With HSE06, we obtain for Zn5Te2SSe2 (space group P1) (remark: doubtful: it includes the strain energy of another functional's geometry) a ΔH_mix relative to Zn5S3Se2 (C2) and Zn5Te3Se2 (C2) of 13.48 meV atom⁻¹.